DFT results

missing O atom near the interface of amorphous Al2O3 with amorphous SiO2, within non-crystalline Al2O3, 2.6 Å from interface no. 1; TASK (remark: one site in one model; a metastable level in HSE06; the same calculation in HSE06 missed its lab check); +1/0 trap level above the valence band edge of amorphous Al2O3: 3.44 eV